(121)-oriented CuMn2Cr2VS8 surface [Imm2] by DFT (r2SCAN) => surface energy γ 0.57 J/m2
(20-1)-oriented V3CoNi2Si3 surface [P21/c] by DFT (r2SCAN) => surface energy γ 2.46 J/m2
(101)-oriented MnPdGe surface [Pnma] by DFT (r2SCAN) => surface energy γ 1.13 J/m2
(100)-oriented LiBa2BrO6 surface [Fm-3m] by DFT (r2SCAN) => surface energy γ 0.66 J/m2